Simulation summary

amorphous P0.6Mg0.4O1.63N0.18 on top of 4H-SiC; r2SCAN (remark: a learned potential made the glass); insulator density 2.210 g/cm^3; gate dielectric optical permittivity ε_opt 2.177
amorphous Al2Si2O7 on top of InGaAs2; r2SCAN (remark: a learned potential made the glass; this method failed its lab check); insulator density 2.375 g/cm^3; gate dielectric optical permittivity ε_opt 2.264